Calculated properties

1. Ga$_4$Al$_3$N$_7$ [R3m], in the Sc$_4$Al$_3$N$_7$ lattice: HISS calculated minimum direct energy gap 3.308 eV